compound, space group, system, functional, remark, ΔHf (EF = E_VBM + Eg/2) [eV]
AgNb3O8, "Ibam, No. 72", "oxygen vacancy, site 8j at 0.11 0.57 0, in equilibrium with the phases into which the crystal would decompose", r2SCAN with HSE06 band edges, further charges may be stable, 1.42
CaAg2SiSe4, "I222, No. 23", "substitutional strontium on the silver site, in the growth that favours it most", r2SCAN+rVV10 with HSE06 band edges, further charges may be stable, 1.15